First-principles data

Within r2SCAN+rVV10, monoclinic CuAsTeSe [#11] is found to have a formation energy from the elements of -0.05 eV per atom. hexagonal LiPd2Ag2 [#194] was studied in PBEsol, where its shear modulus equals 44 GPa and its tensile modulus equals 118 GPa. In experiments on SiP (Cmc21), the formation enthalpy is -61.9 kJ/mol (298 K). Within HSE06+D3, hexagonal SiP [#194] is found to have a formation energy from the elements of -0.15 eV per atom. triclinic Y3Zr9Pt9Au3Sb16 [#1] was studied in HSE06, where its calculated bandgap energy equals 0.91 eV. orthorhombic Cs5GeSb2As [#62] was studied in HSE06, where its calculated bandgap energy equals 0.98 eV. cubic WRe2Al [#225] was studied in r2SCAN, where its crystal density equals 16.44 g cm⁻³, its energy relative to competing phases equals 45 meV per atom, its cohesion energy equals 6.77 eV per atom and its DOS at EF equals 0.46 per eV per atom. orthorhombic LiInGeO4 [#62] (carriers: electrons) was studied in HSE06, where its HSE06 minimum direct CB1–CB2 splitting near the CBM equals 1.79 eV and its minimum vertical separation between the two lowest conduction bands near the CBM (HSE06, up to 5 eV) equals 1.79 eV. monoclinic K4Na3LiSi8 [#14] was studied in r2SCAN, where its formation energy from the elements equals -0.11 eV per atom. Within r2SCAN, monoclinic Rb2UWSb2O12 [#3] is found to have a magnetization M of 0.00 μ_B/atom. Within r2SCAN, the (111) surface of MoReSi2 [P21] is found to have a surface energy σ of 2.43 J/m^2. Within r2SCAN, Sc5O6 [C2/m] is found to have a plasma energy ħω_p (r2SCAN) of 4.59 eV, a line resistivity at 8 nm linewidth and 300 K (square cross-section, r2SCAN) of 40.7 micro-ohm cm, a phonon-limited electrical resistivity at 77 K from the Ziman formula of 1.78 micro-ohm cm, a Drude momentum relaxation time at room temperature calculated with r²SCAN of 7.2 fs, a temperature coefficient of resistivity (TCR) due to electron-phonon scattering at room temperature, calculated with r2SCAN of 0.444 % per K and a resistivity anisotropy ρ_max/ρ_min (r2SCAN) of 1.48. trigonal Hf2CCl2 [#164] was studied in r2SCAN+D4, where its bulk modulus K equals 53 GPa.